Calculations on tetragonal stannous fluoride with r2SCAN+rVV10 with independent particles and HSE06's gap, where absorption reaches 1 per μm (remark: by direct transitions alone, 0.70 eV above the indirect gap) yield a photon energy at which absorption reaches 1 per μm of 4.87 eV.

Calculations on SnWO₃F₂ (P1) with r2SCAN with independent particles and HSE06's gap, where absorption reaches 1 per μm (remark: by direct transitions alone, 1.54 eV above the indirect gap) yield a photon energy at which absorption reaches 1 per μm of 3.79 eV.

With r2SCAN+rVV10 with independent particles and r2SCAN+rVV10's gap, where absorption reaches 1 per μm, we obtain for HfGeTe₄ (Pmn2₁) (remark: by direct transitions alone, 0.24 eV above the indirect gap) a photon energy at which absorption reaches 1 per μm of 0.94 eV.

With an independent-particle absorption spectrum (r2SCAN+D4, shifted to HSE06's gap), we obtain for HfTi2Se3S3 (R3) (remark: by direct transitions alone, 0.51 eV above the indirect gap) a photon energy at which absorption reaches 1 per μm of 1.13 eV.